First-principles data

compound, symmetry, theory, mixing enthalpy with respect to F-43m TiRuAl2 and F-43m TiFeAl2 [meV atom⁻¹]
Ti2FeRuAl4, P-4m2, HSE, 1.421